Calculated properties

With MS0, we obtain for a Sb(In)^0 center in Ni6In2BiSb (space group P-6m2) (30-atom cell, from the pure elements) (remark: doubtful: it includes the strain energy of another functional's geometry) a formation enthalpy of -0.42 eV.
Calculations on a V(Sc)^0 center in YSc2Al3N6 (space group P-3m1) (48-atom cell, from the pure elements) with r2SCAN meta-GGA yield a formation enthalpy of 9.75 eV.
With WC, we obtain for a neutral Ba vacancy in Ba2Lu2O5 (space group Ima2) (36-atom cell, from the pure elements) (remark: doubtful: it includes the strain energy of another functional's geometry) a formation enthalpy of 7.85 eV.
Calculations on a V(O)^0 center (4-fold site) in Li2HfTeO6 (space group R3) (70-atom cell, from the pure elements) with r2SCAN meta-GGA yield a formation enthalpy of 3.22 eV.
Calculations on a Cs(i)^0 center in CsMnBiCl6 (space group P312) (27-atom cell, from the pure elements) with HSE06 hybrid DFT (remark: doubtful: it includes the strain energy of another functional's geometry) yield a formation enthalpy of -0.57 eV.
Calculations on a V(Al)^0 center in ordered ZrPtGa0.5Al0.5 (space group P-6m2) (36-atom cell, from the pure elements) with MACE-MPA-0 (machine-learned potential) yield a formation enthalpy of 2.31 eV.
Calculations on a V(Mg)^0 center (site 2 of 2) in magnesium orthogermanate (space group R-3) (42-atom cell, from the pure elements) with DFT-LDA (remark: doubtful: it includes the strain energy of another functional's geometry) yield a formation enthalpy of 8.62 eV.
With DFT-LDA, we obtain for a Te(Sb)^0 center (site 2 of 4) in Sb6STe8 (space group Cm) (30-atom cell, from the pure elements) a formation enthalpy of 0.79 eV.
With DFT-LDA, we obtain for a Se(i)^0 center in NiAs-type magnesium selenide (space group P6_3/mmc) (36-atom cell, Se-rich) (remark: doubtful: it includes the strain energy of another functional's geometry) a formation enthalpy of 1.73 eV.
With r2SCAN+rVV10, we obtain for an Al(Ga)^0 center (site 4 of 4) in ordered Ga0.8Al0.2As0.8Sb0.2 (space group R3m) (30-atom cell, from the pure elements) (remark: doubtful: it includes the strain energy of another functional's geometry) a formation enthalpy of -0.33 eV.
Calculations on a V(Cu)^0 center in Ni8CuSn2Sb (space group Cm) (48-atom cell, from the pure elements) with r2SCAN meta-GGA yield a formation enthalpy of 0.25 eV.
Calculations on a v(V)^0 center (site 3 of 3) in HfV3Al2C2 (space group P3m1) (32-atom cell, from the pure elements) with PET-OMAD-S (machine-learned potential) yield a formation enthalpy of 3.91 eV.
Calculations on a neutral Pt-on-Cu antisite in PtPd4Cu4 (space group I4/mmm) (27-atom cell, from the pure elements) with GGA-PBEsol yield a formation enthalpy of 0.10 eV.
With r2SCAN+SOC, we obtain for a V(Nb)^0 center (site 2 of 3) in Hf5Nb3CN7 (space group Pm) (32-atom cell, from the pure elements) (remark: doubtful: it includes the strain energy of another functional's geometry) a formation enthalpy of 1.60 eV.
Calculations on a neutral Sc interstitial in Sc5As4Se (space group I4/m) (30-atom cell, from the pure elements) with r2SCAN-L (remark: doubtful: it includes the strain energy of another functional's geometry) yield a formation enthalpy of 4.56 eV.
With OFR2, we obtain for a neutral Bi interstitial in Sr2BiF2 (space group I4/mmm) (25-atom cell, from the pure elements) (remark: doubtful: it includes the strain energy of another functional's geometry) a formation enthalpy of 2.10 eV.